We ran MS-PBEl on SrAg2Au2 (space group I4/mmm) (remark: doubtful: it includes the strain energy of another functional's geometry) and found that its formation energy from the elements is -0.38 eV per atom.
We ran rSCAN on NaCl-type gallium monotelluride (+6.75% shear strain between [001] and [110]) (remark: doubtful) and found that its strain energy per atom is 9.555 meV/atom.
When BaSrCdB2O6 (space group Cm) is calculated with SCAN+rVV10, the mixing enthalpy with respect to C2/m Ba2CdB2O6 and C2/m Sr2CdB2O6 is 8.567 meV/atom.
We ran PBEsol on Eu2Bi3 (space group Immm) and found that its theoretical density is 9.707 g/cm3, its ⟨d_NN⟩ is 3.265 Å, its lattice constant a is 4.439 Å, its lattice parameter b is 7.990 Å, its length of lattice vector c is 8.979 Å and its average distance from the Eu site to its 8 nearest neighbors is 3.391 Å.
When Cu2HgSnSeS2Te (space group Cm) is calculated with PET-MAD-S 1.6 (machine-learned potential), the polycrystalline transverse sound velocity is 1.765 km/s and the Θ_D (elastic) is 204.2 K.
We ran r2SCAN+rVV10 on Li2InGaSe2Te2 (space group C2) and found that its electron effective mass is 0.26 m_e.
We ran SevenNet-0+D3(BJ) (machine-learned potential) on LaSeCl (space group Pmmn) (remark: doubtful: it relaxed to a cell whose proportions differ from the given one's by over 8%) and found that its volume per atom is 29.3 Å³ per atom.
We ran TPSS on TiPd2 (space group I4/mmm) (-3% uniaxial strain along [001]) and found that its DOS within ~0.2 eV of E_F is 0.691 states/eV per atom, its mean Fermi speed is 3.177 10⁵ m/s, its strain energy per atom is 7.456 meV/atom and its uniaxial tensile stress (negative in compression) is -5.266 GPa.
When In4Al2PN5 (space group P3m1) is calculated with r2SCAN+rVV10, the calculated energy band gap is 0.00 eV.
When LuInSe2 (space group R3m) (-0.5% biaxial strain in the (0001) plane) is calculated with HSE06, the strain perpendicular to the (0001) plane is 0.279 %.
When TiCo2In (space group Fm-3m) (on the lattice of HfCo2In) is calculated with OFR2, the calculated energy band gap is 0.00 eV.
When LuPdCuSn (space group F-43m) is calculated with r2SCAN+SOC, the DOS within ~0.2 eV of E_F is 0.305 states/eV per atom and the mean Fermi speed is 6.761 10⁵ m/s.